Q: What does r²SCAN give for CaAcTl2 (Fm-3m)?
A: The D_calc is 8.67 g/cm^3, the formation energy with respect to competing phases is 2 meV/atom, the cohesive energy is 2.96 eV/atom and the Fermi-level density of states is 0.73 per eV per atom.

Q: What does G0W0@r2SCAN (with r2SCAN's spin-orbit coupling added) give for Cd3BeTe4 (I-42m)?
A: The theoretical lowest direct energy gap at the G0W0 level including spin–orbit interaction is 2.09 eV and the smallest vertical gap minus band gap by single-shot GW including spin-orbit effects is 0.00 eV.

Q: What does r2SCAN+rVV10 give for Al2SnS4 (Cccm)?
A: The mean atomic volume is 22.3 Å³ per atom.

Q: What does r²SCAN give for Nb8Al16C20F (R3m) (no spin)?
A: The D_calc is 4.72 g/cm^3, the cohesive energy is 6.17 eV/atom and the Fermi-level density of states is 0.131 per eV per atom.

Task: estimate the r²SCAN result for RhZn16Sn15As24N8 (P1).
Answer: rigidity modulus 38 GPa and modulus of elasticity 98 GPa

Q: What does r2SCAN+rVV10 give for ScInTe3 (C2/m)?
A: The rigidity modulus is 17 GPa and the modulus of elasticity is 46 GPa.

Task: estimate the r2SCAN+rVV10 result for LiReO3 (R3c).
Answer: ΔH_f -1.90 eV/atom

Q: What does the study of adsorption in HSE06+D4 (starting from r2SCAN's structures) give for an Ag2HgGeTe4(110) slab (I-4)?
A: The CO adsorption energy (HSE06+D4) is -0.46 eV.